With DFT (r2SCAN), we obtain for a chromium arsenide(010) slab [Pnma] (7.2 Å film) a density of states N(E) averaged over approximately EF ± 0.4 eV of 0.389 states/eV per atom, a spin polarization P close to the Fermi level of 80.24 % and a maximum local spin moment of 3.372 Bohr magnetons.
With SCAN, we obtain for Te3MoO12 [P4/mmm] (remark: doubtful) a density of states N(E) averaged over approximately EF ± 0.4 eV of 0.072 states/eV per atom.
Calculations on Ag substituting for Ru (site 1 of 2) in WMoRu6 [P-6m2] (16.7% Ag) with LAK yield a density of states N(E) averaged over approximately EF ± 0.4 eV of 0.711 states/eV per atom.
Calculations on PtPdSi2 [Pmn2_1] with DFT-PBE yield a density of states N(E) averaged over approximately EF ± 0.4 eV of 0.269 states/eV per atom.
With DFT (LDA), we obtain for AlNbCo6 [P4/mmm] a density of states N(E) averaged over approximately EF ± 0.4 eV of 1.338 states/eV per atom, a spin polarization P close to the Fermi level of -13.43 % and a maximum local spin moment of 0.593 Bohr magnetons.
With PBE+D3(BJ), we obtain for CrMn3O8 [R-3m] a density of states N(E) averaged over approximately EF ± 0.4 eV of 0.242 states/eV per atom, a spin polarization P close to the Fermi level of 96.53 % and a maximum local spin moment of 2.842 Bohr magnetons.
With DFT-PBEsol, we obtain for the Ga_In defect in ordered Al0.5In0.5 [R-3m] (1 in 16) (remark: doubtful: the k-mesh, or the interpolation on it, may be too coarse) a density of states N(E) averaged over approximately EF ± 0.4 eV of 0.344 states/eV per atom.
Calculations on W2TaMoGe2Si6 [I4mm] with DFT-PBEsol yield a density of states N(E) averaged over approximately EF ± 0.4 eV of 0.249 states/eV per atom and an alloy formation enthalpy from the P4mm parent compounds WMoGeSi3 and WTaGeSi3 of 9.806 meV atom⁻¹.